{"formula": "In4AlPAs4", "sg": "I-4m2", "case": "Zn substituting for In (next to 2 As and 2 P), 1 in 12", "xc": "GGA-PBEsol", "remark": "doubtful: it relaxed to a cell whose proportions differ from the given one's by over 8%", "substitution energy [eV]": 0.57}
{"formula": "Sc4AsTe3", "sg": "I4/mmm", "xc": "r²SCAN", "DOS within ~0.4 eV of EF [states/eV per atom]": 0.583}
{"formula": "Ga5N2As2Sb", "sg": "R3m", "xc": "GGA-PBEsol", "shear modulus (VRH average) [GPa]": 39.51, "Hill Young's modulus EH [GPa]": 101.8, "elastic stiffness c11 [GPa]": 129.5, "elastic stiffness c12 [GPa]": 54.00, "elastic stiffness c13 [GPa]": 43.66, "elastic stiffness c33 [GPa]": 185.6}
{"formula": "V4Ga2BC", "sg": "Pm", "xc": "RPA@r2SCAN", "enthalpy of mixing ΔH_mix from the R3m end members V2GaC and V2GaB [meV/atom]": -12.04}
{"formula": "MoNi5", "sg": "Cmmm", "case": "(100) face, film thickness 7.1 Å", "xc": "HSE", "work function [eV]": 4.69}
{"formula": "TiSi2-type RuAl2", "case": "(010) face, film thickness 8.0 Å", "xc": "PBEsol+DMFT", "largest long-lived d-shell local moment in the paramagnetic state [Bohr magnetons]": 0.087, "max. instantaneous d moment [Bohr magnetons]": 1.427, "mass enhancement m*/m": 1.089}
{"formula": "VPdS2", "sg": "P-6m2", "case": "neutral Pd vacancy, 36-atom cell", "xc": "HISS", "DOS within ~0.4 eV of EF [states/eV per atom]": 0.342}
{"formula": "La2PdAs2", "sg": "P63/mmc", "case": "neutral antisite La on the Pd sublattice (LaPd), supercell size: 30 atoms, reference: pure elements", "xc": "N12", "remark": "doubtful: it includes the strain energy of another functional's geometry", "defect formation enthalpy ΔHf [eV]": 2.05}